DFT results

Task: estimate the r2SCAN+U+rVV10 result for MnCl2 (manganese(II) chloride) (I-42d, no. 122).
Answer: formation energy -1.54 eV per atom
As measured, MnCl2 (R-3m) has a formation enthalpy of -481.3 kJ/mol (298 K).